formula  space group  theory  density of states at the Fermi level [states/eV per atom]
tetragonal NiWNb<sub>2</sub>Mo<sub>4</sub>  P4/mmm, No. 123  DFT-PBE  1.236